| Formula | Symmetry | Method | Electron-phonon coupling constant |
|---|---|---|---|
| tetragonal SrAuSi3 | #107 | linear response in r2SCAN | 0.50 |
| B1 thorium monoselenide | - | linear response in PBEsol | 0.33 |
| orthorhombic BaRh2H7 | #65 | linear response in r2SCAN | 0.41 |
| trigonal Zr2TiN3 | #164 | linear response in PBEsol | 0.68 |
| rhombohedral Li3Ga2 | #166 | linear response in r2SCAN | 0.37 |
| trigonal CuPSe3 | #162 | linear response in PBEsol | 1.22 |
| AuCdSb | F-43m | linear response in PBEsol | 0.42 |
| cubic LiPdCuSi | #216 | linear response in r2SCAN | 0.46 |